Calculated properties

tetragonal (P42/nmc) HfO2 with N on 1.56% of the anion sites and H on 1.56% of the anion sites (stress-free, Hf32O62NH cell) was studied in r2SCAN+rVV10, where its density equals 10.595 g/cm³ and its effective polar phonon frequency equals 150 cm-1.
solid W(C5H5)(allyl)(CO)2 (P21/c molecular crystal, 8 f.u. per primitive unit cell, hypothetical packing using the Cr analogue as template, disorder reduced to one ordered configuration) was studied in rev-vdW-DF2, where its density equals 2.450 g/cm³ and its lattice constant along the unique axis equals 13.230 Å.
Within PBEsol, non-crystalline LaSi2 (from a melt-quench simulation) (remark: a learned potential made the glass) is found to have a density of 4.81 g/cm³ and a volume change from the I41/amd crystal with as many atoms (uncertain by 0.5 points or more) of 6.8 %.
non-crystalline Mo48N12O40 (from a melt-quench simulation) was studied in PBEsol (remark: a learned potential made the glass), where its density equals 7.49 g/cm³.
Within PBEsol, a random distribution of W on the Zr sublattice of cubic ZrN (#225) (defect-to-lattice-site ratio 12.0:100, corresponding to 24% of the zirconium positions) is found to have a density of 9.35 g/cm³ and a volume change from the perfect crystal with as many sites (uncertain by 0.5 points or more) of -4.2 %.